{"compound": "nickel monoaluminide", "space_group": "Pm-3m, cubic", "system": "defect pair of chlorine and off-center oxygen, each replacing one nickel atom,, CsCl-type, supercell with 108 lattice sites", "method": "r²SCAN", "remark": "the two sharing one site, which wasn't tried, may be lower", "distance between the chlorine and oxygen atoms in the most energetically favorable arrangement found [Å]": 3.03}